{"compound": "Ca2CrNbO6", "space_group": "P21/c", "method": "r²SCAN+rVV10", "remark": "not the ground state", "effective mass of electrons [m₀]": 0.75}